{"formula": "amorphous In-Ga-Zn oxide (In:Ga:Zn = 3:1:1)", "case": "In atom (bonded to 6 O at 2.09 to 2.34 Å), defect-free, quenched sample 6", "xc": "LAK on r2SCAN geometries", "remark": "such values missed their lab check, which had only other elements; a learned potential made the glass; the sign means little, as η is near 1", "¹¹⁵In C_Q [MHz]": 166}
{"formula": "a-In–Ga–Zn–O with cation ratio In:Ga:Zn = 10:1:1", "case": "In atom (bonded to 5 O; 3.51 Å from the defect) at an O vacancy holding one H (charge -1; as H on metal; the missing O was bonded to 4 In; nearest metals In at 1.7 Å, In at 1.9 Å, In at 2.6 Å, In at 2.6 Å and In at 4.0 Å)", "xc": "r2SCAN", "remark": "such values missed their lab check, which had only other elements; a learned potential made the glass; it may ionize in a larger cell; metals trap two of the electrons, and in HSE06 such forms are almost never as stable as charge +1", "¹¹⁵In C_Q [MHz]": 317, "EFG asymmetry parameter η": 0.65}
{"formula": "amorphous In-Zn mixed oxide with a molar In-to-Zn ratio of 2:1", "case": "In atom (bonded to 5 O; to 6 O without the defect; 2.58 Å from the defect) at an O vacancy holding one H (charge +1; as H on metal; the missing O was bonded to 2 In and 2 Zn; nearest metals Zn at 2.2 Å, Zn at 2.3 Å, In at 2.3 Å, In at 2.6 Å and In at 3.0 Å)", "xc": "LAK on r2SCAN geometries", "remark": "such values missed their lab check, which had only other elements; a learned potential made the glass; the sign means little, as η is near 1", "¹¹⁵In C_Q [MHz]": 248}
{"formula": "a-In–Ga–Zn–O with cation ratio In:Ga:Zn = 3:2:1", "case": "In atom (with a share of the trapped electrons; neighbours O at 2.18, 2.19 and 2.36 Å; nearest metal Zn at 3.01 Å; 2.35 Å from the defect) at an O vacancy holding one H (charge -1; as H on metal; the missing O was bonded to 4 In; nearest metals In at 1.9 Å, In at 2.1 Å, In at 2.4 Å, In at 2.9 Å and Ga at 3.5 Å)", "xc": "LAK on r2SCAN geometries", "remark": "such values missed their lab check, which had only other elements; a learned potential made the glass; it may ionize in a larger cell; metals trap two of the electrons, and in HSE06 such forms are almost never as stable as charge +1", "¹¹⁵In C_Q [MHz]": -303, "EFG asymmetry parameter η": 0.58}